Calculated properties

compound & case & theory & KE(defect F)/KE(mode) & KE(defect C)/KE(mode) & kinetic energy fraction of the mode localized on a Ge neighbor at 1.87 Å from the defect F & angle of the mode eigenvector to a ⟨111⟩ axis at the defect's fluorine atom [degrees] \\
\hline
diamond-cubic Ge & C–F defect pair ($\mathrm{C_{Ge}}$–$\mathrm{F_{i}}$), at the measured lattice, charge +1, Cs symmetry, local vibrational mode: the 3rd highest of 4, mainly a stretch of Ge-F & DFT (r2SCAN) & 0.76 & 0.14 & 0.08 & 4 \\